The (110) face of NaCl-type barium telluride (5.0 Å film) was studied in PBE+D3, where its ionization potential equals 3.87 eV. As measured, BaTe (cubic, Fm-3m) has an ionisation energy of 4.8 eV (298 K, photoelectric threshold). The (010) face of ordered W$_{0.5}$Mo$_{0.5}$ (Cmmm) (13.5 Å film) was studied in PBE, where its density of states within about 0.2 eV of the Fermi level equals 0.703 states/eV per atom. Within MS2, a two-dimensional (2D) nanosheet of HfSeS (Cm) (2 layers) is found to have an ionization potential of 6.16 eV. Within Tersoff (force field), the (100) face of CSi$_2$ (Imm2) (8.0 Å film) is found to have a surface energy of 1.63 J/m². Within rSCAN, a neutral Ga vacancy (next to 4 P) in Ga3P2As (I-4m2) (30-atom cell, from the pure elements) (remark: doubtful: it includes the strain energy of another functional's geometry) is found to have a defect formation energy of 4.50 eV. The (100) face of hafnium disilicide (HfSi$_2$) (Fddd) (5.0 Å film) was studied in PBE, where its work function equals 3.67 eV. In experiments on HfSi2 (Cmcm), the work function is 4.51 eV (298 K). A sheet of Bi2Sb2SeTe5 (C2/m) (1 layer) was studied in PBE+D3(BJ), where its mean distance to the nearest neighbour equals 3.013 Å, its height between the outermost atoms equals 7.444 Å, its lattice constant a equals 4.251 Å and its lattice constant b equals 7.376 Å. A (311) film of Pd (about 10 Å thick, with Fe for the outermost Pd) was studied in PBEsol, where its work function equals 4.30 eV. Within LDA, the (110) face of Fe$_2$CoNi (P4/mmm) (4.0 Å film) (remark: doubtful: the cells may differ in a second way, such as a distortion that only some of them made, so their differences needn't come from the stated change) is found to have a net moment of 1.96 μB per atom. Within PBEsol, the (010) face of C54-titanium disilicide (4.1 Å film) is found to have a work function of 4.45 eV. As measured, TiSi2 (Fddd) has a work function of 3.95 eV. ordered GaP$_{0.5}$As$_{0.5}$ (Pmc2$_1$) was studied in PBE, where its volume equals 22.2 Å³ per atom. Within HSE06@PBE, a V$_{\mathrm{Si}}^{0}$ center in spinel magnesium orthosilicate (28-atom cell) is found to have a computed widest gap near the Fermi level of 5.063 eV and a computed gap between filled and empty levels of 5.063 eV. Measurements on undoped Mg2SiO4 (forsterite, Pnma) find a band gap of 8.7 eV (300 K, normal-incidence specular reflectance). A two-dimensional (2D) nanosheet of Bi$_2$SbAsSe$_3$Te$_3$ was studied in PBEsol, where its computed band gap equals 0.68 eV. Within PBEsol, Li$_4$BaN$_2$ (I4$_1$/amd) is found to have an energy of formation of -0.46 eV per atom. Within PBE, a Pt$_{\mathrm{Se}}^{0}$ center in PtSeTe (P-3m1) (24-atom cell) is found to have a mean outward shift of the defect site's first shell of neighbours of -0.059 Å and a largest shift of a host atom of 0.191 Å. A Ga$_{\mathrm{Si}}$ center (site 4 of 7) in ordered Ge$_{0.125}$Si$_{0.875}$ (P2$_1$/m) (1 in 28) was studied in r2SCAN, where its substitution energy equals 0.61 eV. Within LDA, the (11-20) face of ordered Sr$_{0.5}$Ca$_{0.5}$Br$_2$ (R-3m) (7.8 Å film) is found to have a surface energy of 0.40 J/m². Within PBEsol, the (110) face of HfZrNbN$_3$ (I4mm) (4.5 Å film) is found to have a mean distance to the nearest neighbour of 2.179 Å, a distance between the film's outermost nuclei of 2.482 Å and a shortest distance between two atoms of 2.123 Å. A F$_{\mathrm{O}}$ center (site 2 of 6) in titanium orthosilicate (TiSiO$_4$) (P2) (1 in 24) was studied in LDA (remark: doubtful), where its net spin moment of the cell equals 0.000 μB and its largest spin moment on one atom equals 0.000 μB. Within PBE, a (10-10) film of MnNbAs2 (about 9 Å thick, with Sn for the outermost As) is found to have a density of states within about 0.2 eV of the Fermi level of 0.827 states/eV per atom, a spin polarisation near the Fermi level of -15.80 % and a largest spin moment on one atom of 3.282 μB. The (100) face of Zr$_3$Ta$_2$C$_5$ (R-3m) (5.6 Å film) was studied in r2SCAN, where its work function equals 4.77 eV. Within HSE06, the (110) face of zinc-blende cadmium sulphide (F-43m) (12.4 Å film) is found to have an electron affinity of 4.03 eV. In experiments on CdS (P63mc), the electron affinity is 4.5 eV (approximate value). Within r²SCAN+D3(BJ), a two-dimensional (2D) nanosheet of gamma-gallium(II) selenide (1 layer) is found to have an ionization potential of 6.06 eV. As measured, GaSe (phase not stated) has an ionisation energy of 5.4 eV. Co3Ni3Cd2N2 (Pmmm) was studied in PBEsol, where its density of states within about 0.4 eV of the Fermi level equals 0.849 states/eV per atom, its spin polarisation near the Fermi level equals -32.61 %, its shear modulus (Hill average) equals 84.71 GPa, its Young's modulus (Hill average) equals 223.8 GPa and its largest spin moment on one atom equals 0.902 μB.